Computed values

CaTi8S16 [P-3m1] / r²SCAN+rVV10 / mean Bader basin volume (Ca): 13.8 Å³ / mean Bader basin volume (Ti): 8.8 Å³ / mean Bader basin volume (S): 26.3 Å³
AgPbInF6 [P42nm] / r2SCAN / mean Bader basin volume (Ag): 21.1 Å³ / mean Bader basin volume (Pb): 22.7 Å³ / mean Bader basin volume (In): 11.4 Å³ / mean Bader basin volume (F): 16.5 Å³
Zr2Pd9Te [No. 123] / r2SCAN / mean Bader basin volume (Zr): 12.3 Å³ / mean Bader basin volume (Pd): 16.7 Å³ / mean Bader basin volume (Te): 20.6 Å³
Y5In2Si2 [No. 64] / r2SCAN / mean Bader basin volume (Y): 17.9 Å³ / mean Bader basin volume (In): 40.3 Å³ / mean Bader basin volume (Si): 31.2 Å³
Pb2MnAlS5 [No. 36] / r2SCAN / mean Bader basin volume (Pb): 24.2 Å³ / mean Bader basin volume (Mn): 11.0 Å³ / mean Bader basin volume (Al): 5.1 Å³ / mean Bader basin volume (S): 27.8 Å³
La3Pd4Sn4 [Immm] / r2SCAN / mean Bader basin volume (La): 22.8 Å³ / mean Bader basin volume (Pd): 23.8 Å³ / mean Bader basin volume (Sn): 23.4 Å³
RbAs2F7 [P1] / r2SCAN / mean Bader basin volume (Rb): 26.1 Å³ / mean Bader basin volume (As): 17.1 Å³ / mean Bader basin volume (F): 16.1 Å³
Ca2Ta2O6F [No. 227] / r2SCAN / mean Bader basin volume (Ca): 11.5 Å³ / mean Bader basin volume (Ta): 9.9 Å³ / mean Bader basin volume (O): 13.6 Å³ / mean Bader basin volume (F): 13.6 Å³
HfTiZn2 [No. 123] / r2SCAN / mean Bader basin volume (Hf): 16.6 Å³ / mean Bader basin volume (Ti): 12.1 Å³ / mean Bader basin volume (Zn): 18.5 Å³
La2PtSi2 [No. 12] / r2SCAN / mean Bader basin volume (La): 23.5 Å³ / mean Bader basin volume (Pt): 25.7 Å³ / mean Bader basin volume (Si): 21.9 Å³
Rb2CuBrCl3 [Aea2] / r²SCAN+U+rVV10 / mean Bader basin volume (Rb): 27.8 Å³ / mean Bader basin volume (Cu): 11.0 Å³ / mean Bader basin volume (Br): 40.9 Å³ / mean Bader basin volume (Cl): 29.6 Å³
Cs2CoPd3F12 [No. 2] / r²SCAN+U / mean Bader basin volume (Cs): 39.4 Å³ / mean Bader basin volume (Co): 8.9 Å³ / mean Bader basin volume (Pd): 13.2 Å³ / mean Bader basin volume (F): 14.8 Å³